Computed values

crystal & space group & case & method & remark & result \\
\hline
SbAu3 & Pmmn, no. 59 & - & DFT (PBEsol) & - & lowest zone-centre optic mode frequency (negative when imaginary) 14.90 cm⁻¹ \\
LiNaMoS4 & I-4 & - & DFT (PBEsol) & - & direction-averaged optical dielectric constant 4.038; isotropically averaged refractive index n(λ → ∞) 2.010 \\
Ta3WN4 & P-6m2, no. 187 & - & rev-vdW-DF2 & - & volume per atom 10.7 Å³/atom \\
TiTa3C2P2 & P3m1, no. 156 & using the TiV3C2P2 cell parameters & r2SCAN meta-GGA & - & average nearest-neighbor distance 2.176 Å; mean bond length between the Ta site and its 3 nearest neighbours 2.124 Å \\
chalcopyrite AgAlTe2 & - & biaxial ε_∥ = +1.6%, (110) plane & r2SCAN meta-GGA & - & static k value 9.7 \\
ScInAl2N4 & P-4m2, no. 115 & - & PET-OMat-S+D3(BJ) (machine-learned potential) & without LO-TO splitting & top zone-centre optical mode 730 cm⁻¹ \\
AlB3N4 & P-4m2, no. 115 & +3% [110] uniaxial strain & r2SCAN meta-GGA & - & mean transverse strain ε_trans -0.660 % \\
SrCaAuBi & F-43m & - & DFT (PBEsol) & - & incompressibility 44 GPa \\